DFT results

crystal, space group, case, theory, cell parameter a [Å], c-axis length [Å], mass density [g/cm3], mean nearest-neighbour distance [Å], shortest Sc nearest-neighbour distance [Å], maximum distance from Sc to its first-shell neighbors [Å]
NbScAs2, "P-6m2, No. 187", at 5 GPa, GGA-PBEsol, 3.599, 12.74, 6.687, 2.595, 2.598, 2.668